First-principles data

tetragonal CaPt<sub>2</sub>AlSn (space group P4/nmm, tetragonal)
functional: PBEsol
lowest optical phonon at the zone centre (negative if imaginary): 43.18 cm⁻¹

hexagonal UReB<sub>3</sub> (space group P6<sub>3</sub>/mmc, hexagonal), +2.4% uniaxial strain along [11-20]
functional: HSE06
calculated band gap: 0.00 eV

tetragonal ZnSc<sub>2</sub>GeN<sub>4</sub> (space group I-42m, tetragonal), on the lattice of ZnGa2GeN4
functional: PET-OMat-S (machine-learned potential)
elastic constant C44: 34.26 GPa
Poisson's ratio (Hill average): 0.424

cubic RhFe<sub>7</sub> (space group Fm-3m, cubic)
functional: LDA
calculated band gap: 0.00 eV